Computed values

| Formula | Symmetry | Theory | D_calc [g/cm³] | Energy above the convex hull of competing phases [meV/atom] | E_coh per atom [eV/atom] | lab value |
|---|---|---|---|---|---|---|
| tetragonal NaOH | #91 | PBE | 1.74 | 10 | 3.47 | NaOH (Cmcm): density 2.03 g/cm³, cohesive energy 999.75 kJ/mol (enthalpy of atomisation at 298 K) |